{"formula": "Cu2SiS2Se", "sg": "No. 44", "xc": "r2SCAN", "volume [Å³/atom]": 18.5}
{"formula": "Ba2F2BrI", "sg": "No. 99", "case": "tellurium-on-bromine substitution, sublattice concentration 1/4", "xc": "HISS", "calculated widest gap near the Fermi level [eV]": 2.973, "calculated gap between filled and empty levels [eV]": 1.681, "net spin moment of the cell [μB]": 1, "largest spin moment on one atom [μB]": 0.736}
{"formula": "AgTl3Te2", "sg": "P21/c", "case": "(010) surface, 11.1 Å film", "xc": "PBEsol", "electron affinity [eV]": 3.80}
{"formula": "TaW4Mo5(101) slab", "sg": "No. 123", "case": "film thickness 6.2 Å", "xc": "EAM (force field)", "surface energy [J/m2]": 2.74}
{"formula": "RuNi4Al5", "sg": "No. 12", "xc": "r2SCAN+rVV10", "volume [Å³/atom]": 12.0}
{"formula": "Ti10NiSnSb4", "sg": "No. 5", "case": "neutral titanium-site vacancy (6-fold site), 32-atom supercell, referenced to the pure elements", "xc": "PET-OMat-S (machine-learned potential)", "formation energy [eV]": 1.36}
{"formula": "Zr3Pt4Si4", "sg": "No. 71", "case": "neutral native platinum interstitial, 33-atom supercell, referenced to the pure elements", "xc": "r2SCAN", "formation energy [eV]": 2.42}
{"formula": "Li4UO5", "sg": "No. 87", "xc": "PBEsol", "volume [Å³/atom]": 9.9}
{"formula": "Cs4KH5", "sg": "No. 166", "xc": "PBEsol", "volume [Å³/atom]": 28.8}
{"formula": "Al2B2P3Sb", "sg": "R3m", "xc": "LDA", "hole mass (harmonic mean over directions) [m_e]": 0.302}
{"formula": "RhSn2", "sg": "No. 140", "xc": "r2SCAN", "formation energy [eV/atom]": -0.36}
{"formula": "Ti2AlN", "sg": "P63/mmc", "lab value": "a = 2.98, c = 13.61 Å (MAX phase)", "xc": "r2SCAN", "lattice constant a [Å]": 2.976, "lattice constant c [Å]": 13.63}
{"formula": "GeSbTe3", "case": "sulfur-on-tellurium substitution (next to 1 Ge and 2 Sb) in a sheet, 16.7% S substitution", "xc": "HSE06", "remark": "doubtful", "work function [eV]": 5.38}
{"formula": "Ca2SiO4(010) slab", "sg": "No. 15", "case": "film thickness 11.0 Å", "xc": "SG4", "remark": "doubtful: it includes the strain energy of another functional's geometry", "surface energy [J/m2]": 0.59}
{"formula": "TiNb3", "sg": "Fm-3m", "xc": "PBEsol", "volume [Å³/atom]": 17.2}
{"formula": "Ti6FeGe2", "sg": "No. 189", "case": "neutral germanium-site vacancy, 27-atom supercell, referenced to the pure elements", "xc": "MACE-MPA-0 (machine-learned potential)", "remark": "doubtful: it relaxed to a cell whose proportions differ from the given one's by over 8%", "formation energy [eV]": 3.48}